Calculated properties

O at an interstitial site in amorphous In-Zn oxide (In:Zn = 1:2 at. ratio); HSE06 hybrid DFT (remark: a learned potential made the glass; not checked against measurements; it may sooner change its charge at some sites; a lower hop is often missed); standard deviation over sites of the lowest single-hop barrier (charge -2, the spare oxide ion moves on) 0.35 eV
H-covered GaN(0001) surface with (2×2) periodicity and N adatoms, reaction NH2(g) + H* → NH3(g) (abstraction by a radical) at a surface N adatom, lateral cell area of 1.05 nm²; r²SCAN+rVV10 (remark: this method missed its lab check on barriers; the products lie above the transition state; the saddle covers only part of the step; the saddle may be that of another motion); activation barrier from the start of the path 0.42 eV; transition state energy with respect to the isolated reactants -0.83 eV
a-SiO2 with 2.1 OSiMe3/nm² and 2.1 OH/nm², Br atom (bonded to Hf; Br-Hf 2.50 Å; one of 2 alike) of intact adsorbed HfBr4, 0.69 nm⁻² coverage; r²SCAN+rVV10 (remark: one small patch, and a learned potential made the glass; the surface is metastable, as it has a lower form); height above the topmost non-hydrogen atom of the adsorbate-free surface 0.2 angstrom
Al (aluminum) (Fm-3m, no. 225), randomly distributed Ga_Al substitutional defects, defect-to-lattice-site ratio 25.0:100; DFT (PBEsol) (remark: a cell changed shape, which a film might not allow); typical Ga–Ga NN distance 2.86 angstrom; typical shortest Ga–Al distance for each Ga atom 2.82 angstrom; typical Al–Al NN distance 2.82 angstrom
Ga3AlP4 (gallium aluminum phosphide) (P-43m, no. 215), Ru atom occupying a Ga lattice site, ordered phase of the alloy; G0W0 from r²SCAN + r²SCAN relaxation energies (remark: less sure for a partly filled d or f shell; not converged with the cell's size; not checked against measurements); (+1/0) charge transition level above the VBM 1.03 eV
reaction Rh(CH2CHCHCH2)(Cp)* → Rh(cyclo[CCHCHCHCH])(CH2CHCHCH2)* + H* on Rh(111) precovered with 12.7 H per nm², lateral cell area: 1.57 nm²; RPBE//rev-vdW-DF2 (remark: an adsorbate's ring lies on the surface, and has nearly left its metal; an adsorbed state may be short-lived; the barrier may be too high, as the path starts above the reactants' lowest state; the reactant is unbound in this method, so this means little); energy barrier for the surface reaction from the adsorbed initial state 0.97 eV
nitrided SiO2 film on the polar 4H-SiC surfaces, O vacancy (charge +2; 1.5 Å into the amorphous SiO2 from the interface at the C face (000-1) of 4H-SiC; nearest its centre are O at 1.8 Å, Si at 2.2 Å and Si at 2.2 Å) in a stack; PBEsol on HSE06 geometries (remark: atoms' shifts narrowly missed their lab check; one small model of the interface); change in initial-state Si 2p binding energy caused by the defect at one atom 3.0 Å from its centre 1.42 eV; change in O 1s binding energy on introducing the defect (initial-state model, single atom, lower in value of 2 kinds of site 3.0 Å from the defect centre) 1.72 eV; defect-induced O 1s core-level binding energy shift (initial-state approximation, single atom at 3.0 Å from the defect centre, higher-valued of 2 groups there) 1.97 eV; change in initial-state N 1s binding energy caused by the defect at one atom 3.0 Å from its centre 1.05 eV; change in initial-state C 1s binding energy caused by the defect at one atom 3.1 Å from its centre 1.43 eV; change in initial-state Si 2p binding energy caused by the defect at one atom 3.2 Å from its centre 0.99 eV
Mo(CH2CHCHCH2)3* → Mo(CH2CHCHCH2)2(CH2CHCHCH)* + H* on Mo(110) already carrying 9.1 × 10¹⁴ NH/cm², lateral cell area: 1.75 nm²; optB88-vdW//rev-vdW-DF2 (remark: the same calculation in rev-vdW-DF2 missed its lab check on clean surfaces' barriers; the layer has a lower arrangement that the search missed; the barrier may be too low, as DFT didn't follow the whole path; it binds differently on the clean surface); change in transition-state energy from the clean surface, with both energies relative to the gas 5.45 eV
unpassivated surface of amorphous Al2O3, etch step *AlF2 + HF(g) → *AlF2-F + H (on 1 O), where F is shared with Al (HF splitting its H-F bond; once the site has reacted with 2 HF), at a site with one Al that starts bonded to F at 1.67, F at 1.75, O at 1.87, O at 1.89 and O at 1.94 Å, 1.11 nm² cell; r²SCAN+rVV10 (remark: not checked against measurements; one patch of a glass that a learned potential made; other bonds change too); energy of the same dissociation relative to the separated reactants, product in its lowest-energy structure found even if bonded otherwise than in the equation -1.67 eV
hydroxylated hexagonal La2O3(0001), with 10.0 OH per nm², Cl atom (in CH3AlCl; bonded to Al, and to La of the surface; accepting 2 H bonds from O) of the adsorbed product of the step O-H* + AlMe2Cl → O-AlMeCl* + CH4, coverage 0.83 per nm²; HSE06 ΔSCF on r²SCAN+rVV10 geometries (remark: its lab check passed, but had no case like this; one of several forms of this termination; the surface is metastable, as it has a lower form; the product may have lower forms; a little less sure, as it converged slowly); EB(Cl 2p3/2) (adsorbate-free surface E_vac = 0, calibrated to one experimental line) 202.95 eV
Si(110) surface with each topmost Si atom bonded to one H atom, etch step (*Si)(*SiH)2Si• + CF3I(g) → (*Si)(*SiH)2SiI + CF3(g) (the dangling bond taking I from CF3I), 1.25 nm² slab model; r²SCAN+rVV10; length of the new silicon–iodine bond in the reaction product 2.49 angstrom
W_4 cluster on the clean m-ZrO2(-111) surface, lowest-energy flat-lying configuration; r²SCAN+rVV10; minimum intra-cluster W-W bond length 2.33 angstrom; shortest distance to a surface O atom 2.01 angstrom; sum of the Bader charges of the cluster atoms 0.77 e; Σm_Hirshfeld over the cluster atoms (spin only) 1.8 μ_B; metal–support adhesion energy of the whole cluster, with the free cluster held in its adsorbed shape (positive if bound) 7.87 eV
amorphous ZrF4, reaction Zr* + F* + H2(g) → ZrH* + HF(g) at a top Zr atom (originally bonded to 6 F), 1.39 nm² cell; RPBE//r²SCAN+rVV10 (remark: not checked against measurements; one site of one small amorphous model); reaction energy for uptake of the ligand 1.67 eV
rutile (titanium dioxide), Ir atom occupying a Ti lattice site, charge +1, spin 1, about D2h symmetry, nucleus: O with 3 Ti at 1.88 to 1.99 Å, 5.39 Å from the atom with the most spin, mean of 4 alike; HSE06 hybrid DFT; isotropic hyperfine interaction with the oxygen-17 nucleus -0.26 MHz; A_dip(¹⁷O) (A∥ = A_iso + 2A_dip) -0.35 MHz; ∫(ρ↑ − ρ↓) dV over the atom's Voronoi cell 0.004 electrons; Np↑ − Np↓ in the atom's PAW sphere 0.004 electrons
amorphous indium-gallium oxide (1:1 In:Ga), O atom (bonded to 2 In and 2 Ga; 3.05 Å from the defect) at interstitial H (charge -1; as H on metal; nearest metals Ga at 1.8 Å, In at 2.1 Å, In at 2.3 Å, In at 3.0 Å and Ga at 3.3 Å); LAK on r²SCAN geometries (remark: such values missed their lab check; a learned potential made the glass; usually not the lowest form at this charge); ¹⁷O quadrupole coupling constant (C_Q) -2.68 MHz
a-InGaZnO (In:Ga:Zn = 4:1:1), In atom (bonded to 6 O; 2.59 Å from the defect) at two interstitial H from a split H2 (charge 0; as one H on metal and a hydroxyl; the metals nearest to either H are In at 1.8 Å, In at 2.6 Å, In at 2.6 Å, In at 2.6 Å and In at 2.7 Å); HSE06 on r²SCAN geometries (remark: such values missed their lab check, which had only other elements; a learned potential made the glass); nuclear quadrupole interaction constant C_Q(¹¹⁵In) -300 MHz